First-principles data

According to PET-OMat-S (machine-learned potential), the (010) facet of orthorhombic TiMo (No. 65) (thickness t = 4.6 Å) has an E_surf of 2.0 J/m^2.
At the MACE-MPA-0 (machine-learned potential) level, the (001) facet of fcc iron (thickness t = 3.5 Å) (remark: not the ground state) shows an E_surf of 2.1 J/m^2. Experiment gives Fe (γ, Fm-3m) a mean surface energy of 2.1 J/m² (polycrystal).
According to PET-MAD-S 1.6 (machine-learned potential), the (110) facet of tetragonal Cs2RbI3 (No. 139) (thickness t = 7.5 Å) has an E_surf of 0.1 J/m^2.
According to PET-OMat-S (machine-learned potential), the (001) facet of tetragonal Zr2AlN3 (No. 139) (thickness t = 6.7 Å) has an E_surf of 1.3 J/m^2.
According to EAM (force field), the (100) facet of monoclinic Ni2Au (No. 12) (thickness t = 19.6 Å) has an E_surf of 1.1 J/m^2.
According to DFT-r2SCAN, the (010) facet of orthorhombic Rb2Pd3Se4 (No. 70) (thickness t = 5.5 Å) has an E_surf of 0.7 J/m^2.
According to PET-MAD-S 1.6 (machine-learned potential), the (110) facet of B2 TiZn (thickness t = 4.4 Å) has an E_surf of 2.0 J/m^2.
At the r2SCAN+rVV10 level, the (11-20) facet of WC-type niobium mononitride (No. 187) (thickness t = 8.8 Å) shows an E_surf of 3.5 J/m^2.
According to DFT-PBE, the (101) facet of tetragonal diiron boride (No. 140) (thickness t = 6.4 Å) (remark: doubtful: it includes the strain energy of another functional's geometry) has an E_surf of 2.6 J/m^2.
According to PET-OMat-S (machine-learned potential), the (10-10) facet of hexagonal TiPdGe (No. 189) (thickness t = 9.6 Å) has an E_surf of 1.6 J/m^2.
According to PW91, the (10-10) facet of hcp ruthenium metal (No. 194) (thickness t = 9.3 Å) (remark: doubtful: it includes the strain energy of another functional's geometry) has an E_surf of 2.9 J/m^2.
At the DFT-PBEsol level, the (11-20) facet of trigonal ordered In0.5Ga0.5P (No. 156) (thickness t = 8.0 Å) shows an E_surf of 0.6 J/m^2.